Task: estimate the r2SCAN+rVV10 result for the band of the O-H stretch of hydrogen-bonded OH bonded to Si (2 modes per cell) at the reacting site after the step O-MoCl4* + N2H4 → O-MoCl3(NHNH2)* + HCl (earlier: MoCl5 binds at O-H and loses Cl as HCl) on α-cristobalite SiO2(101) with 4.9 single silanols per nm² (1.6 nm² cell) (remark: not checked against measurements; the product may have lower forms).
Answer: infrared band strength per cell for out-of-plane polarisation 280 km/mol